First-principles data

r²SCAN+rVV10 run on LaGaSe₂ (lanthanum gallium selenide) [R3̄m] finished: magnetic moment = 0.00 μB per atom
G0W0 with spin-orbit coupling run on cubic double perovskite barium magnesium tungstate finished: calculated band gap = 4.76 eV
r2SCAN run on CaScO(BO₃) [Pnma] finished: formation energy = -3.36 eV per atom
r2SCAN run on Zr₃GaC (zirconium gallium carbide) [Cmcm], (010) surface plane finished: surface energy = 1.90 J/m²
r2SCAN run on Cs₃InO₃ (cesium indium oxide) [C2/m] finished: magnetic moment = 0.00 μB per atom
r2SCAN run on YZr₂Ga intermetallic [Cmcm] finished: volume = 23.7 Å³ per atom
r2SCAN run on ordered W₀.₅Mo₀.₅O₃ [Amm2], (110) surface plane finished: surface energy = 0.63 J/m²
r2SCAN run on Mg40Zn7SnN32 [Imm2], (011) surface (remark: may be polar) finished: surface energy = 1.29 J/m²
r²SCAN+rVV10 run on Ba₂SbH [P4/nmm], (001) surface plane finished: semilocal electron affinity = 1.68 eV, semilocal ionisation energy = 2.62 eV
r²SCAN+rVV10 run on TaNi₃ intermetallic [Pmmn], (102) surface plane, spin polarisation off finished: work function = 4.85 eV
a learned potential, at 300 K with vibrations, on a structure that the potential relaxed and DFT didn't run on Sc₂WC₂ (scandium tungsten carbide) [C2/c] finished: volume at 300 K with vibrations by a learned potential = 13.84 Å³ per atom
r2SCAN run on ZrAl3-type MgPd₃, (116) surface plane finished: work function = 4.52 eV
r2SCAN run on Ba₂Rh₂Pb intermetallic [Immm], (011) surface plane (remark: perhaps lowered by a distortion) finished: surface energy = 0.51 J/m²
r2SCAN run on CaAl₂Ge₂ (calcium aluminum germanide) [P3̄m1] finished: magnetic moment = 0.00 μB per atom
the RPA on formation and cohesion (on r²SCAN's orbitals) run on KAg [R-3m] finished: formation energy by the RPA = 0.09 eV per atom
r2SCAN run on YWN₃ (yttrium tungsten nitride) [C2/c] finished: shear modulus = 48 GPa, Young's modulus = 117 GPa
r2SCAN run on Ti₄N₃ (titanium nitride) [C2/m], (311̄) surface plane finished: surface energy = 1.70 J/m²
r2SCAN run on ThRu2Si2 [I4/mmm], (001) surface, another cut finished: work function = 2.36 eV
r²SCAN+rVV10 run on AgCdGaTe3 [C2221] finished: density = 5.90 g/cm³, energy above competing phases = 8 meV/atom, cohesive energy = 2.87 eV/atom
HSE06, as a correction to r²SCAN+rVV10 run on cesium metaphosphate [P2₁/c], (001) surface plane (remark: about 0.5 eV less on a face of like energy) finished: ionisation energy by HSE06 = 7.10 eV, electron affinity by HSE06 at the most stable face = -0.20 eV
r²SCAN+rVV10 run on Ti₅CuSn₃ intermetallic [P6₃/mcm] finished: magnetic moment = 0.26 μB per atom
r2SCAN run on silver bismuth disulfide [R3̄m] finished: holes' distance to the next band at their edge = 0.69 eV
r2SCAN run on ErMgNi intermetallic [P6̄2m] (remark: 4f moments left out) finished: magnetic moment = 0.00 μB per atom
r²SCAN+rVV10 run on La4PbSb2 [I-42d], (001) surface finished: surface energy = 0.99 J/m²
PBEsol run on YCoGa [Pnma] finished: magnetic moment = 0.00 μB per atom
r2SCAN run on Mn₂CoGe (manganese cobalt germanide) [Imm2], (112) surface plane finished: adsorption energy of C by r2SCAN = 2.484 eV, adsorption energy of CH3 by r2SCAN = 0.23 eV, adsorption energy of C less that of CH3 by r2SCAN = 2.25 eV
r2SCAN run on BaCa₂RuO₅ (barium calcium ruthenium oxide) [Immm], (012) surface plane finished: work function = 2.56 eV
r²SCAN+U run on Mn3(BO3)2 [Pnnm] finished: shear modulus = 54 GPa, Young's modulus = 142 GPa
r²SCAN+rVV10 run on Ce₃CuSi₂ (cerium copper silicide) [Pnma] finished: sphericity of the equilibrium shape = 0.94
HSE06, as a correction to r²SCAN+rVV10 run on Ga₄SnO₈ (gallium tin oxide) [C2/m], (201̄) surface plane finished: ionisation energy by HSE06 = 9.90 eV, electron affinity by HSE06 at the most stable face = 5.79 eV
r2SCAN run on Hf₂InN (hafnium indium nitride) [P6₃/mmc], (101̄0) surface plane finished: work function = 3.71 eV
r2SCAN run on Ta₂NbW₈ intermetallic [C2/m] finished: density = 17.76 g/cm³, energy above competing phases = 18 meV/atom, cohesive energy = 7.90 eV/atom, states at Fermi level = 0.37 per eV per atom